Simulation summary

Compound	Space group	Theory	Formation energy per atom [eV per atom]
Ac2Zr2O7	Fd-3m	r2SCAN meta-GGA	-3.8
MnVS3	P2_1/m	r2SCAN meta-GGA	-1.0